Simulation summary

RbCrTe2 (space group R3m); r2SCAN+rVV10; computed band gap 0.56 eV
rubidium lead fluoride (RbPbF3) (space group I4/mcm); HSEsol; computed band gap 4.06 eV
MnCr2TcO6 (space group R3); r2SCAN+U; computed band gap 1.43 eV
Li7Au2As3 (space group Imm2), non-spin-polarized; r²SCAN; computed band gap 0.00 eV
ThNiC (space group P42/mmc); r²SCAN; computed band gap 0.00 eV
sodium niobate (NaNbO3) (space group Pnma); GGA-PBE; computed band gap 3.32 eV; vs measured: NaNbO3 (Pbcm): band gap 3.4 eV (photoconductivity)
KHfIO6 (space group P312); r²SCAN; computed band gap 2.89 eV
RbCuGeS3 (space group P2221); HSE; computed band gap 2.23 eV
Th4Ir5Pd3 (space group Pmmm); r²SCAN; computed band gap 0.00 eV
SrO (space group Pm); HSE; computed band gap 2.22 eV; vs measured: SrO (Fm-3m): band gap 5.7 eV
rubidium hexafluoroarsenate (RbAsF6) (space group Fm-3m); HSE; computed band gap 8.44 eV
LaYCl3 (space group C2/m); HSEsol; computed band gap 1.05 eV
Ac4Cu3IrO12 (space group C2/m); r²SCAN; computed band gap 0.06 eV
LaHS (space group P63/mmc), start: r²SCAN; GW (G0W0@r2SCAN); computed band gap 3.71 eV
TbNbO4 (space group Imm2); r²SCAN (remark: 4f levels left out); computed band gap 4.35 eV
calcium peroxide (CaO2) (space group Pna21); an optimally tuned hybrid; computed band gap 7.77 eV
zirconia (ZrO2) (space group Fd-3m); GGA-PBE; computed band gap 4.70 eV; vs measured: ZrO2 (phase not stated): band gap 5.7 eV (approximate)
Ba2FeO4 (space group P21/c); r²SCAN; computed band gap 1.23 eV
Cs3P7 (space group R3c); HSE; computed band gap 2.97 eV
TaNS (space group P3m1); HSE; computed band gap 1.78 eV
Sc3AlO6 (space group R3); r2SCANh; computed band gap 5.91 eV
TaAuZn (space group F-43m); r²SCAN; computed band gap 0.00 eV
Y3Bi4O8Cl5 (space group P4mm); r²SCAN; computed band gap 1.23 eV
Ca2Al2O5 (space group Pmc21), start: r²SCAN; GW (G0W0@r2SCAN); computed band gap 6.10 eV
TmBiO3 (space group R3c); r²SCAN (remark: 4f levels left out); computed band gap 3.56 eV
CsRbO (space group R3m); HSE; computed band gap 2.25 eV
B1 lead sulfide; HSE; computed band gap 0.80 eV; vs measured: band gap 0.41 eV (direct)
Na2TlLuO4 (space group P2/m); HSE; computed band gap 2.55 eV
RbNaCoO(PO4) (space group P21/m); r²SCAN; computed band gap 1.09 eV
ScPtGe (space group Pnma); r²SCAN; computed band gap 0.00 eV
BiHf2TaO8 (space group P1); r²SCAN; computed band gap 3.32 eV
Li7Ag2Bi3 (space group Imm2); HSE; computed band gap 0.16 eV